{"compound": "the aqueous cleavage of the Si-O bond of SiF3-OB(OH)3⁻ (a cluster model of borosilicate glass) by F⁻", "system": "3 further explicit waters, etchant at 1 mol/L, associative path", "method": "LC-ωPBE-D3(BJ)/SMD//B3LYP-D4", "remark": "this method missed its lab check; continuum solvation is poor at so high a charge", "Gibbs energy of the third intermediate relative to the separated reactants (adduct, 25 °C) [kJ/mol]": 4.8, "Gibbs energy of the fourth transition state relative to the separated reactants (Si-O breaks, 25 °C) [kJ/mol]": 34.1, "Gibbs energy of the product complex relative to the separated reactants (25 °C) [kJ/mol]": 5.6}
{"compound": "Y(OH)2(H2O)-OSi(OH)3 + HF2⁻ reaction in water (Y–O bond breaking, Y silicate cluster model)", "system": "3 further explicit waters, etchant at 1 mol/L, a path on which the metal first binds the new group", "method": "ωB97M-V/SMD//B3LYP-D4", "remark": "this method missed its lab check; includes the metal's uptake of water; the metal may hold too few waters; forms with a further bridge, which can be much lower, were left out", "Gibbs energy of the third intermediate relative to the separated reactants (with the bond whole and a new group other than water on the metal, 25 °C) [kJ/mol]": -92.9, "Gibbs energy of the fourth transition state relative to the separated reactants (Y-O breaks, 25 °C) [kJ/mol]": -64.1, "Gibbs energy of the product complex relative to the separated reactants (25 °C) [kJ/mol]": -69.2}
{"compound": "hydrolytic cleavage of the silicon–oxygen bond of the SiO2 model compound SiF3-OSiH3 by H3O⁺ in aqueous acid", "system": "3 further explicit waters, etchant at 1 mol/L, associative path", "method": "DLPNO-CCSD(T)/CBS//B3LYP-D4 plus ωB97M-V/SMD solvation", "remark": "this method missed its lab check; probably too high, as the hydronium must stay beside the bond", "Gibbs energy of the third intermediate relative to the separated reactants (adduct, 25 °C) [kJ/mol]": 68.2, "Gibbs energy of the fourth transition state relative to the separated reactants (Si-O breaks, 25 °C) [kJ/mol]": 72.5, "Gibbs energy of the product complex relative to the separated reactants (25 °C) [kJ/mol]": 60.8}
{"compound": "aqueous cleavage of the Si-O bond of Si(OSi(OH)3)F2-OSi(OH)3 (a cluster model of SiO2) by F⁻", "system": "3 further explicit waters, etchant at 1 mol/L, associative path", "method": "PBE0-D3(BJ)/SMD//B3LYP-D4", "remark": "this method missed its lab check", "Gibbs energy of the third intermediate relative to the separated reactants (adduct, 25 °C) [kJ/mol]": 35.8, "Gibbs energy of the fourth intermediate relative to the separated reactants (adduct, 25 °C) [kJ/mol]": 29.4, "Gibbs energy of the fifth intermediate relative to the separated reactants (adduct, 25 °C) [kJ/mol]": 29.7, "Gibbs energy of the product complex relative to the separated reactants (25 °C) [kJ/mol]": -9.1}
{"compound": "aqueous cleavage of the Si-O bond of SiF3-OB(OH)3⁻ (a cluster model of borosilicate glass) by water (helped by H3PO4)", "system": "3 further explicit waters, etchant at 1 mol/L, associative path", "method": "r²SCAN-D4/SMD//B3LYP-D4", "remark": "this method missed its lab check", "Gibbs energy of the third intermediate relative to the separated reactants (adduct, 25 °C) [kJ/mol]": -9.1, "Gibbs energy of the fourth transition state relative to the separated reactants (Si-O forms, 25 °C) [kJ/mol]": 14.4, "Gibbs energy of the fourth intermediate relative to the separated reactants (adduct, 25 °C) [kJ/mol]": -9.5, "Gibbs energy of the fifth transition state relative to the separated reactants (Si-O breaks, 25 °C) [kJ/mol]": 11.6, "Gibbs energy of the product complex relative to the separated reactants (25 °C) [kJ/mol]": -15.9}
{"compound": "aqueous-phase Ti–O bond scission in the TiO2 cluster model Ti(OH)3-OTi(OH)3 by HO2⁻ without O–O cleavage in the anion", "system": "3 further explicit waters, etchant at 1 mol/L, a path on which the metal first binds the new group", "method": "LC-ωPBE-D3(BJ)/SMD//B3LYP-D4", "remark": "this method missed its lab check; includes the metal's uptake of water; the metal may hold too few waters; forms with a further bridge, which can be much lower, were left out", "Gibbs energy of the third intermediate relative to the separated reactants (with the bond whole and a new group other than water on the metal, 25 °C) [kJ/mol]": -67.2, "Gibbs energy of the fourth transition state relative to the separated reactants (H transfer, 25 °C) [kJ/mol]": -30.6, "Gibbs energy of the fourth intermediate relative to the separated reactants (with the bond whole and a new group other than water on the metal, 25 °C) [kJ/mol]": -54.2, "Gibbs energy of the fifth transition state relative to the separated reactants (Ti-O breaks, 25 °C) [kJ/mol]": -24.1, "Gibbs energy of the product complex relative to the separated reactants (25 °C) [kJ/mol]": -40.3}
{"compound": "the aqueous cleavage of the Si-O bond of Si(OSiH3)(OH)2-OSiH3 (a cluster model of SiO2) by HF with H3O⁺", "system": "3 further explicit waters, etchant at 1 mol/L, its parts already together, associative path", "method": "ωB97M-V/C-PCM//B3LYP-D4", "remark": "this method missed its lab check", "Gibbs energy of the third intermediate relative to the separated reactants (adduct, 25 °C) [kJ/mol]": 38.1, "Gibbs energy of the fourth transition state relative to the separated reactants (Si-O breaks, 25 °C) [kJ/mol]": 38.8, "Gibbs energy of the product complex relative to the separated reactants (25 °C) [kJ/mol]": 22.4}
{"compound": "H3O⁺-assisted cleavage of the Si–N bond of Si(NH2)2(OH)-N(SiH3)2 (a Si3N4 model cluster) by HF in water", "system": "3 further explicit waters, etchant at 1 mol/L, its parts already together, associative path", "method": "LC-ωPBE-D3(BJ)/SMD//B3LYP-D4", "remark": "this method missed its lab check", "Gibbs energy of the third intermediate relative to the separated reactants (adduct, 25 °C) [kJ/mol]": -101.4, "Gibbs energy of the fourth intermediate relative to the separated reactants (adduct, 25 °C) [kJ/mol]": -91.6, "Gibbs energy of the fifth transition state relative to the separated reactants (2 H transfers, 25 °C) [kJ/mol]": -60.9, "Gibbs energy of the fifth intermediate relative to the separated reactants (adduct, 25 °C) [kJ/mol]": -105.3, "Gibbs energy of the sixth transition state relative to the separated reactants (Si-N breaks, 25 °C) [kJ/mol]": -82.4, "Gibbs energy of the product complex relative to the separated reactants (25 °C) [kJ/mol]": -136.5}
{"compound": "aqueous hydrolysis of the silicon–nitrogen bond by H2O in silicon nitride modeled as the Si(NH2)F2-N(SiH3)2 cluster", "system": "3 further explicit waters, in pure water, associative path", "method": "PBE0-D3(BJ)/SMD//B3LYP-D4", "remark": "this method missed its lab check", "Gibbs energy of the third intermediate relative to the separated reactants (adduct, 25 °C) [kJ/mol]": -3.1, "Gibbs energy of the fourth transition state relative to the separated reactants (3 H transfers, 25 °C) [kJ/mol]": 27.7, "Gibbs energy of the fourth intermediate relative to the separated reactants (adduct, 25 °C) [kJ/mol]": -17.2, "Gibbs energy of the fifth transition state relative to the separated reactants (Si-N breaks, 25 °C) [kJ/mol]": -9.8, "Gibbs energy of the product complex relative to the separated reactants (25 °C) [kJ/mol]": -57.9}
{"compound": "aqueous Si–O bond hydrolysis in the SiGe oxide cluster model SiF3-OGe(OH)3", "system": "3 further explicit waters, in pure water, associative path", "method": "PBE0-D3(BJ)/SMD//B3LYP-D4", "remark": "this method missed its lab check", "Gibbs energy of the third intermediate relative to the separated reactants (adduct, 25 °C) [kJ/mol]": 16.6, "Gibbs energy of the fourth transition state relative to the separated reactants (Si-O breaks, 25 °C) [kJ/mol]": 27.6, "Gibbs energy of the product complex relative to the separated reactants (25 °C) [kJ/mol]": 8.4}
{"compound": "the aqueous cleavage of the Sn-O bond of Sn(OH)3-OSn(OH)3 (a cluster model of SnO2) by NH2OH (by its O)", "system": "3 further explicit waters, etchant at 1 mol/L, a path on which the metal first binds the new group", "method": "ωB97M-V/SMD//B3LYP-D4", "remark": "this method missed its lab check; includes the metal's uptake of water; the metal may hold too few waters; forms with a further bridge, which can be much lower, were left out", "Gibbs energy of the third intermediate relative to the separated reactants (with the bond whole and a new group other than water on the metal, 25 °C) [kJ/mol]": -50.7, "Gibbs energy of the product complex relative to the separated reactants (25 °C) [kJ/mol]": -50.1}
{"compound": "aqueous cleavage of the Hf-O bond of Hf(OH)3-OZr(OH)3 (a cluster model of doped or mixed HfO2) by HF2⁻", "system": "3 further explicit waters, etchant at 1 mol/L, a path on which the metal first binds the new group", "method": "PBE0-D3(BJ)/SMD//B3LYP-D4", "remark": "this method missed its lab check; includes the metal's uptake of water; the metal may hold too few waters; forms with a further bridge, which can be much lower, were left out", "Gibbs energy of the third intermediate relative to the separated reactants (with the bond whole and a new group other than water on the metal, 25 °C) [kJ/mol]": -110.7, "Gibbs energy of the fourth transition state relative to the separated reactants (Hf-O breaks, 25 °C) [kJ/mol]": -64.7, "Gibbs energy of the product complex relative to the separated reactants (25 °C) [kJ/mol]": -97.0}